Task: estimate the vdW-DF3-opt2 result for the (11-20) surface of Sc4InSnC2 (space group P-6m2) (6.6 Å film) (remark: doubtful).
Answer: electronic DOS in a window of about ±0.2 eV centered on the Fermi energy 0.426 states/eV per atom

Q: What does MVS give for a (11-20) film of Sc4Pt2CuZn (about 9 Å thick ({110} on the underlying cubic axes))?
A: The electronic DOS in a window of about ±0.2 eV centered on the Fermi energy is 0.747 states/eV per atom.